Calculations on the reaction O-H* + B(OiPr)3 → O-B(OiPr)2* + iPrOH (first ligand exchange) on hydroxylated α-phase Al2O3(0001) at 15.3 bridging OH per nm² (calculated in a cell of 1.37 square nanometers) with RPBE//r²SCAN+rVV10 (remark: not checked against measurements) yield an adsorption energy before reaction (negative if bound) of 0.70 eV, a reaction energy (from the separated reactants to the separated products) of 0.87 eV, a reaction energy (from the separated reactants to the separated products, at the best site found) of 0.72 eV, a reaction energy (from the separated reactants to the adsorbed products, before desorption) of 0.92 eV and a desorption energy of the gaseous product of -0.05 eV.
With harmonic transition-state theory on rev-vdW-DF2, we obtain for the dissociation of adsorbed CH3CHCH2N(CH3)CH3 into adsorbed CH3N(CH3)CH2CHCH2 and H on Ni/Si-terminated NiSi(010) (b < a < c setting) (remark: this method missed its lab check on barriers) a log10 of the forward rate constant in s⁻¹ (200 °C) of -1.7, a log10 of the forward rate constant in s⁻¹ (300 °C) of 0.9, a log10 of the forward rate constant in s⁻¹ (400 °C) of 2.7 and a log10 of the backward rate constant in s⁻¹ (300 °C, per site at unit coverages) of -2.5.
Calculations on zirconium-doped c-SrTiO3 (Pm-3m) (Zr on 6.25% of Ti sites, 1.0×10²¹ Zr atoms per cm³) (neutral dopants arranged periodically, fixed undoped r2SCAN cell, without spin-orbit interaction) with LAK on r²SCAN geometries (remark: not checked against measurements; forms that distort the whole host were lower) yield a dopant scattering potential for electrons (rms matrix element times cell volume, between states 0.80 Å⁻¹ apart and 0.09 eV from the band edge) of 69 eV Å³.
Calculations on 2D SiGeSe2 (SnS prototype), top Si+Se, bottom Ge+Se (high-symmetry nonpolar form, at the FE lattice parameters) with r²SCAN+rVV10 (remark: not checked against measurements; the gap closes away from the polar form, so it's sensitive to the k-mesh) yield an energy relative to the polar form of 890.49 meV per 4-atom cell.
With r²SCAN+rVV10, we obtain for the reaction N-AlEt2* + NH2 → N-AlEt(CH2CH2)* + NH3 (hydrogen abstraction by a radical; following N-H* + AlEt3 → N-AlEt2* + C2H6; the grafted Al is bonded to one N and one NH2 of the surface) on AlN(10-10) terminated by Al–NH2 and N–H groups (one per surface Al and N, respectively) (calculated in a cell of 0.93 square nanometers) (remark: charges from the smooth valence density) a Bader charge of the reacting C atom at the transition state of -0.04 e, a Bader charge of the reacting H atom at the transition state of 0.18 e and a Bader charge of the reacting N atom at the transition state of -0.97 e.
Calculations on the complex formed by a substitutional gallium impurity at the hafnium site and a substitutional fluorine impurity at the oxygen site (Ga_Hf–F_O) in ZrHfO4 in No. 7 (polar orthorhombic phase, Hf and Zr in alternate (001) planes, charge -1, spin 1/2, on the O site with 2 Hf and 1 Zr at a mean 2.11 Å, about C1 symmetry, nucleus: Ga with 3 O at 1.97 to 2.00 Å, part of the defect and with the most spin) with PBEsol on HSE06 geometries (remark: this charge is never the stable one) yield a quadrupole coupling eQVzz/h of ⁶⁹Ga of 18.9 MHz and a net spin on the atom (in its Voronoi cell) of 0.439 electrons.
With RPBE, we obtain for the Al monomer at an A step (square microfacet) on Rh(111) an energy at the step's foot relative to the terrace of -1.049 eV.
Calculations on the band of the antisymmetric Ge-H stretch of GeH3 bonded to Ge (2 modes per cell) at the reacting site after the step Ge2H6(g) → Ge2H5* + H* (at the two atoms of one dimer (bare Si and bare Ge)) on otherwise H-terminated Si(001)-2×1 (cell covering 2.4 square nanometres) with r²SCAN+rVV10 (remark: the product may have lower forms) yield a harmonic wavenumber of the band's lowest mode of 2142 cm-1, a harmonic wavenumber of the band's highest mode of 2152 cm-1, a harmonic wavenumber (as seen by a field normal to the surface) of 2143 cm-1 and a harmonic wavenumber (as seen by a field parallel to the surface) of 2150 cm-1.
With DFT-HSE06, we obtain for N at the O site near the GaN(0001) interface with Al2O3 on top (depth 1.1 Å in a-Al2O3 from interface 2 with the N face (000-1) of GaN, site with 3 Al neighbours) (remark: one site in one model; this method missed its lab check) a transition level above valence band of GaN (+1/0) of 0.62 eV, a transition level below conduction band of GaN (+1/0) of 2.59 eV, a transition level above valence band of amorphous Al2O3 (+1/0) of 1.95 eV, a transition level below conduction band of amorphous Al2O3 (+1/0) of 3.49 eV, a transition level above valence band of GaN (0/-1) of 1.92 eV and a transition level below conduction band of GaN (0/-1) of 1.29 eV.
With harmonic transition-state theory on optB88-vdW//rev-vdW-DF2, we obtain for the reaction Cu(cyclo[CH2CH2CHCHCH2CHCHCH])(hfac)* → Cu(hfac)* + cyclo[CH2CH2CHCHCH2CHCHCH]* on Al/Cu-terminated η2-CuAl(001) (axes b < c < a) (hfac: hexafluoroacetylacetonate) (remark: the same calculation in rev-vdW-DF2 missed its lab check on barriers; no saddle, and the path may rise further) a log10 of the backward rate constant in s⁻¹ (300 °C, per site at unit coverages) of 10.1.
With optB88-vdW on rev-vdW-DF2 geometries, we obtain for an ordered monolayer of the thiol C2H6S (R-SH → RS* + H*, R = ethyl, H* on a surface anion) on bare rutile TiO2(110) (remark: not checked against measurements; sensitive to the slab's thickness; a small difference, which magnifies errors; at one density or more, protons moved, so the layer isn't quite the equation's product) a reaction energy per added molecule (on going from 2.61 to 3.49 per nm², negative if favourable) of -1.0 eV.
With harmonic transition-state theory on rev-vdW-DF2, we obtain for the surface reaction CHC(C)NH_ads → CHC(C)N_ads + H_ads on CoSi2(110), Co/Si termination (remark: this method missed its lab check on barriers) a log10 of the forward rate constant in s⁻¹ (200 °C) of 4.3, a log10 of the forward rate constant in s⁻¹ (300 °C) of 5.9, a log10 of the forward rate constant in s⁻¹ (400 °C) of 7.0 and a log10 of the backward rate constant in s⁻¹ (300 °C, per site at unit coverages) of 5.8.